Computed values

## gas-phase reaction Be(OiPr)2 → Be(OiPr) + OiPr
a collision-limit estimate on ωB97M(2)//PBE0-D3(BJ) results
remark: not checked against measurements
log₁₀ of the upper-bound high-pressure-limit rate coefficient in s⁻¹ at 200 °C: -37.2
log₁₀ of the upper-bound high-pressure-limit rate coefficient in s⁻¹ at 300 °C: -27.3
log₁₀ of the upper-bound high-pressure-limit rate coefficient in s⁻¹ at 400 °C: -20.3

## gas-phase reaction Y(iBu)Cl2 → YCl2 + iBu
a collision-limit estimate on PBE0-D3(BJ) results
remark: not checked against measurements
log₁₀ of the upper-bound high-pressure-limit rate coefficient in s⁻¹ at 200 °C: -10.7
log₁₀ of the upper-bound high-pressure-limit rate coefficient in s⁻¹ at 300 °C: -5.4
log₁₀ of the upper-bound high-pressure-limit rate coefficient in s⁻¹ at 400 °C: -1.6

## gas-phase reaction Zr(NMe2)3(hmds) → Zr(NMe2)3 + hmds, hmds: bis(trimethylsilyl)amido
a collision-limit estimate on PBE0-D3(BJ) results
remark: not checked against measurements
log₁₀ of the upper-bound high-pressure-limit rate coefficient in s⁻¹ at 200 °C: -28.0
log₁₀ of the upper-bound high-pressure-limit rate coefficient in s⁻¹ at 300 °C: -19.4
log₁₀ of the upper-bound high-pressure-limit rate coefficient in s⁻¹ at 400 °C: -13.4

## the gas-phase reaction Pt(CO)3 → Pt(CO)2 + CO
a collision-limit estimate on CCSD(T)//PBE0-D3(BJ) results
remark: not checked against measurements
log₁₀ of the upper-bound high-pressure-limit rate coefficient in s⁻¹ at 200 °C: 9.8
log₁₀ of the upper-bound high-pressure-limit rate coefficient in s⁻¹ at 300 °C: 11.2
log₁₀ of the upper-bound high-pressure-limit rate coefficient in s⁻¹ at 400 °C: 12.1

## gas-phase reaction Bi(tBu)3 → Bi(tBu)2 + tBu
a collision-limit estimate on r²SCAN-D4//PBE0-D3(BJ) results
remark: not checked against measurements
log₁₀ of the upper-bound high-pressure-limit rate coefficient in s⁻¹ at 200 °C: 5.8
log₁₀ of the upper-bound high-pressure-limit rate coefficient in s⁻¹ at 300 °C: 8.5
log₁₀ of the upper-bound high-pressure-limit rate coefficient in s⁻¹ at 400 °C: 10.3

## gas-phase reaction WF2 → WF + F
a collision-limit estimate on PBE0-D3(BJ) results
remark: not checked against measurements; spin-orbit coupling is treated only roughly; a ground state's spin is unsure
log₁₀ of the upper-bound high-pressure-limit rate coefficient in s⁻¹ at 200 °C: -43.9
log₁₀ of the upper-bound high-pressure-limit rate coefficient in s⁻¹ at 300 °C: -33.1
log₁₀ of the upper-bound high-pressure-limit rate coefficient in s⁻¹ at 400 °C: -25.6

## the gas-phase reaction Co(dmamp)3 → Co(dmamp)2 + dmamp, dmamp: 1-dimethylamino-2-methyl-2-propoxo
a collision-limit estimate on r²SCAN-D4//PBE0-D3(BJ) results
remark: not checked against measurements; a ground state's spin is unsure
log₁₀ of the upper-bound high-pressure-limit rate coefficient in s⁻¹ at 200 °C: 3.9
log₁₀ of the upper-bound high-pressure-limit rate coefficient in s⁻¹ at 300 °C: 6.8
log₁₀ of the upper-bound high-pressure-limit rate coefficient in s⁻¹ at 400 °C: 8.8

## gas-phase reaction MnCl → Mn + Cl
a collision-limit estimate on CCSD(T)//PBE0-D3(BJ) results
remark: not checked against measurements
log₁₀ of the upper-bound high-pressure-limit rate coefficient in s⁻¹ at 200 °C: -22.4
log₁₀ of the upper-bound high-pressure-limit rate coefficient in s⁻¹ at 300 °C: -16.0
log₁₀ of the upper-bound high-pressure-limit rate coefficient in s⁻¹ at 400 °C: -11.5